compound; space group; method; K0 [GPa]
tetragonal Zr2GeSiS2; #115; PET-OMat-S (machine-learned potential); 120